Computed values

| Compound | Case | Functional | Remark | Result |
|---|---|---|---|---|
| aqueous-phase rupture of the Hf–N linkage in HfF3-NHHf(OH)3, a molecular model of surface-oxidised hafnium nitride, by water alone | extra explicit H2O: 3, medium: pure water, reaction: hydrolysis | ωB97M-V/SMD//B3LYP-D4 | this method missed its lab check; includes the metal's uptake of water; the metal may hold too few waters; forms with a further bridge, which can be much lower, were left out | Gibbs energy of the reactant complex relative to the separated reactants (25 °C) -204.4 kJ/mol; Gibbs energy of the transition state relative to the separated reactants (Hf-N breaks, 25 °C) -144.3 kJ/mol; Gibbs energy of the product complex relative to the separated reactants (25 °C) -233.9 kJ/mol |
| Ge-H bond cleavage of cluster GeH2(GeH3)-H (Ge model) by HF2⁻(aq) with NH4⁺(aq) | direct mechanism with no adduct intermediate, 3 additional explicit waters, preformed etchant complex at 1 mol/L | ωB97M-V/SMD//B3LYP-D4 | this method missed its lab check | Gibbs energy of the reactant complex relative to the separated reactants (25 °C) 22.4 kJ/mol; Gibbs energy of the transition state relative to the separated reactants (Ge-F forms, Ge-H breaks and H transfer, 25 °C) 127.0 kJ/mol; Gibbs energy of the product complex relative to the separated reactants (25 °C) 15.3 kJ/mol |
| oxidation of the Si–Ge bond in SiH(GeH3)2-GeH3 (a cluster model of SiGe) by aqueous H2O2 in the presence of NH3 | nonconcerted oxidation, 3 additional explicit H₂O, 1 M preformed etchant complex | PBE0-D3(BJ)/SMD//B3LYP-D4 | this method missed its lab check | Gibbs energy of the reactant complex relative to the separated reactants (25 °C) 25.7 kJ/mol; Gibbs energy of the first transition state relative to the separated reactants (Si-O forms, 25 °C) 67.6 kJ/mol; Gibbs energy of the intermediate relative to the separated reactants (adduct, 25 °C) 57.6 kJ/mol; Gibbs energy of the second transition state relative to the separated reactants (Ge-O forms, Si-Ge breaks and O-O breaks, 25 °C) 74.2 kJ/mol; Gibbs energy of the product complex relative to the separated reactants (25 °C) -367.1 kJ/mol |
| aqueous oxidation of the Ge-Si bond of GeH2-Si on an edge of a ten-atom cage cut from silicon and capped with H, as on a (100) face, with Si elsewhere (a cluster model of SiGe) by peracetic acid | multistep oxidation in 1 M etchant with 3 extra explicit solvent waters | ωB97M-V/SMD//B3LYP-D4 | this method missed its lab check | Gibbs energy of the reactant complex relative to the separated reactants (25 °C) 23.1 kJ/mol; Gibbs energy of the first transition state relative to the separated reactants (Si-O forms, 25 °C) 101.9 kJ/mol; Gibbs energy of the intermediate relative to the separated reactants (with the bond whole, 25 °C) 99.3 kJ/mol; Gibbs energy of the second transition state relative to the separated reactants (Ge-O forms, Ge-Si breaks, O-O breaks and H transfer, 25 °C) 111.3 kJ/mol; Gibbs energy of the product complex relative to the separated reactants (25 °C) -377.6 kJ/mol |
| wet-etch step in which HF in water breaks the Si-O bond of the SiO2 cluster model Si(OH)2F-OSiH3 | microsolvated by 4 extra waters, 1 mol/L etchant, associative route | DLPNO-CCSD(T)/CBS//B3LYP-D4 plus ωB97M-V/SMD solvation | this method missed its lab check | Gibbs energy of the reactant complex relative to the separated reactants (25 °C) 34.7 kJ/mol; Gibbs energy of the first transition state relative to the separated reactants (Si-F forms, 25 °C) 48.7 kJ/mol; Gibbs energy of the first intermediate relative to the separated reactants (adduct, 25 °C) 23.0 kJ/mol; Gibbs energy of the second transition state relative to the separated reactants (H transfer, 25 °C) 46.7 kJ/mol; Gibbs energy of the second intermediate relative to the separated reactants (adduct, 25 °C) 40.3 kJ/mol; Gibbs energy of the product complex relative to the separated reactants (25 °C) 15.7 kJ/mol |
| reaction in water in which HF, acting with H3PO4, cleaves the Si–N bond of a Si(CH3)(OH)2-NHSiH3 cluster used to model SiCN | microsolvated by 3 additional H2O, c(preassociated etchant) = 1 mol/L, associative path | ωB97M-V/SMD//B3LYP-D4 | this method missed its lab check | Gibbs energy of the reactant complex relative to the separated reactants (25 °C) 15.8 kJ/mol; Gibbs energy of the first transition state relative to the separated reactants (Si-F forms and H transfer, 25 °C) 35.2 kJ/mol; Gibbs energy of the intermediate relative to the separated reactants (adduct, 25 °C) -6.1 kJ/mol; Gibbs energy of the second transition state relative to the separated reactants (Si-N breaks, 25 °C) -3.0 kJ/mol; Gibbs energy of the product complex relative to the separated reactants (25 °C) -51.2 kJ/mol |
| F⁻ attack on a Si(OSiH3)(OH)2-OSiH3 cluster representing SiO2 with Si–O bond rupture in aqueous medium | microsolvated by 2 extra waters, 1 mol/L etchant, associative route | ωB97M-V/SMD//B3LYP-D4 | this method missed its lab check | Gibbs energy of the reactant complex relative to the separated reactants (25 °C) 5.0 kJ/mol; Gibbs energy of the first transition state relative to the separated reactants (Si-F forms, 25 °C) 15.9 kJ/mol; Gibbs energy of the intermediate relative to the separated reactants (adduct, 25 °C) 9.5 kJ/mol; Gibbs energy of the second transition state relative to the separated reactants (Si-O breaks, 25 °C) 50.7 kJ/mol; Gibbs energy of the product complex relative to the separated reactants (25 °C) 21.0 kJ/mol |
| the aqueous oxidation of the Si-Si bond of SiH(OH)2-SiH3 (a cluster model of silicon) by peracetic acid with HF | 3 further explicit waters, etchant at 1 mol/L, its parts already together, multistep oxidation | r2SCAN-D4/SMD//B3LYP-D4 | this method missed its lab check | Gibbs energy of the reactant complex relative to the separated reactants (25 °C) 6.9 kJ/mol; Gibbs energy of the first intermediate relative to the separated reactants (adduct, 25 °C) 46.8 kJ/mol; Gibbs energy of the second intermediate relative to the separated reactants (adduct, 25 °C) 27.6 kJ/mol; Gibbs energy of the third transition state relative to the separated reactants (2 Si-O bonds form, Si-Si breaks and O-O breaks, 25 °C) 26.0 kJ/mol; Gibbs energy of the product complex relative to the separated reactants (25 °C) -525.9 kJ/mol |
| oxidation of the Ge–Si bond in GeH(SiH3)(OH)-SiH3 (a cluster model of SiGe) by aqueous H2O2 in the presence of F⁻ | nonconcerted oxidation, 3 additional explicit H₂O, 1 M preformed etchant complex | r2SCAN-D4/SMD//B3LYP-D4 | this method missed its lab check | Gibbs energy of the reactant complex relative to the separated reactants (25 °C) 5.5 kJ/mol; Gibbs energy of the first transition state relative to the separated reactants (Si-O forms and H transfer, 25 °C) 57.4 kJ/mol; Gibbs energy of the first intermediate relative to the separated reactants (with the bond whole, 25 °C) 45.9 kJ/mol; Gibbs energy of the second transition state relative to the separated reactants (2 H transfers, 25 °C) 57.4 kJ/mol; Gibbs energy of the second intermediate relative to the separated reactants (with the bond whole, 25 °C) 47.9 kJ/mol; Gibbs energy of the third transition state relative to the separated reactants (Ge-O forms, Ge-Si breaks, O-O breaks and 2 H transfers, 25 °C) 50.4 kJ/mol |
| the aqueous cleavage of the Si-C bond of Si(OSiH3)2(OH)-CH3 (a cluster model of a low-k organosilicate) by HF with H3O⁺ | 3 further explicit waters, etchant at 1 mol/L, its parts already together, associative path | ωB97M-V/C-PCM//B3LYP-D4 | this method missed its lab check | Gibbs energy of the reactant complex relative to the separated reactants (25 °C) 24.0 kJ/mol; Gibbs energy of the first transition state relative to the separated reactants (Si-F forms and 3 H transfers, 25 °C) 72.7 kJ/mol; Gibbs energy of the intermediate relative to the separated reactants (adduct, 25 °C) 41.6 kJ/mol; Gibbs energy of the second transition state relative to the separated reactants (Si-C breaks and 2 H transfers, 25 °C) 164.9 kJ/mol; Gibbs energy of the product complex relative to the separated reactants (25 °C) -80.7 kJ/mol |
| reaction of H3O⁺(aq) with the Sc2O3 model cluster Sc(OH)2(H2O)-OSc(OH)2(H2O) that hydrolyzes the Sc–O bond | extra explicit H2O: 3, etchant: 1 mol/L, reaction type: hydrolysis | ωB97M-V/SMD//B3LYP-D4 | this method missed its lab check; includes the metal's uptake of water; the metal may hold too few waters; forms with a further bridge, which can be much lower, were left out | Gibbs energy of the reactant complex relative to the separated reactants (25 °C) -131.9 kJ/mol; Gibbs energy of the transition state relative to the separated reactants (Sc-O breaks, 25 °C) -82.0 kJ/mol; Gibbs energy of the product complex relative to the separated reactants (25 °C) -94.8 kJ/mol |
| the aqueous cleavage of the Hf-N bond of Hf(OH)3-NHHf(OH)3 (a cluster model of the oxidised surface of a nitride of Hf) by H3PO4 | 3 further explicit waters, etchant at 1 mol/L, a path on which the metal first binds the new group | PBE0-D3(BJ)/SMD//B3LYP-D4 | this method missed its lab check; includes the metal's uptake of water; the metal may hold too few waters; forms with a further bridge, which can be much lower, were left out | Gibbs energy of the reactant complex relative to the separated reactants (25 °C) -163.1 kJ/mol; Gibbs energy of the first transition state relative to the separated reactants (Hf-O forms, 25 °C) -145.8 kJ/mol; Gibbs energy of the first intermediate relative to the separated reactants (with the bond whole and a new group other than water on the metal, 25 °C) -193.3 kJ/mol; Gibbs energy of the second transition state relative to the separated reactants (Hf-O forms, 25 °C) -161.4 kJ/mol; Gibbs energy of the second intermediate relative to the separated reactants (with the bond whole and a new group other than water on the metal, 25 °C) -208.0 kJ/mol |
| aqueous cleavage of the Si-O bond of SiF-O at a corner of the prism Si6O9, on the edge between its two triangles, whose other corners bear H (a cluster model of SiO2) by HF2⁻ | microsolvated by 3 extra waters, 1 mol/L etchant, associative route | PBE0-D3(BJ)/SMD//B3LYP-D4 | this method missed its lab check | Gibbs energy of the reactant complex relative to the separated reactants (25 °C) 34.1 kJ/mol; Gibbs energy of the first transition state relative to the separated reactants (Si-F forms, 25 °C) 45.6 kJ/mol; Gibbs energy of the first intermediate relative to the separated reactants (adduct, 25 °C) 13.9 kJ/mol; Gibbs energy of the second transition state relative to the separated reactants (Si-F forms and H transfer, 25 °C) 32.9 kJ/mol; Gibbs energy of the second intermediate relative to the separated reactants (adduct, 25 °C) 24.2 kJ/mol; Gibbs energy of the third intermediate relative to the separated reactants (adduct, 25 °C) 14.0 kJ/mol |
| HF-aided breaking of the Si-Cl bond of Si(OH)3-Cl by H2O under aqueous conditions | adduct-free direct pathway, 1 M etchant, 3 added explicit waters | ωB97M-V/SMD//B3LYP-D4 | this method missed its lab check | Gibbs energy of the reactant complex relative to the separated reactants (25 °C) 20.1 kJ/mol |
| aqueous-phase Si–Cl cleavage through HF attack on a Si(SiH3)3–Cl cluster representing silicon after halogen etching | microsolvated by 4 extra waters, 1 mol/L etchant, associative route | ωB97M-V/C-PCM//B3LYP-D4 | this method missed its lab check | Gibbs energy of the reactant complex relative to the separated reactants (25 °C) 35.2 kJ/mol; Gibbs energy of the first transition state relative to the separated reactants (Si-F forms and H transfer, 25 °C) 40.5 kJ/mol; Gibbs energy of the intermediate relative to the separated reactants (adduct, 25 °C) 17.5 kJ/mol; Gibbs energy of the second transition state relative to the separated reactants (Si-Cl breaks, 25 °C) 47.1 kJ/mol; Gibbs energy of the product complex relative to the separated reactants (25 °C) -0.2 kJ/mol |
| reaction Si(SiH3)(OH)2-SiH3 + F⁻ (Si-Si cleavage, aqueous, Si cluster model) | microsolvated by 2 extra waters, 1 mol/L etchant, associative route | DLPNO-CCSD(T)/CBS//B3LYP-D4 plus ωB97M-V/SMD solvation | this method missed its lab check | Gibbs energy of the reactant complex relative to the separated reactants (25 °C) 2.0 kJ/mol; Gibbs energy of the first transition state relative to the separated reactants (Si-F forms, 25 °C) 35.7 kJ/mol; Gibbs energy of the first intermediate relative to the separated reactants (adduct, 25 °C) 17.6 kJ/mol; Gibbs energy of the second transition state relative to the separated reactants (Si-Si breaks, 25 °C) 33.6 kJ/mol; Gibbs energy of the second intermediate relative to the separated reactants (with the bond broken and a new group on the center, 25 °C) 10.4 kJ/mol; Gibbs energy of the third transition state relative to the separated reactants (H transfer, 25 °C) 12.6 kJ/mol |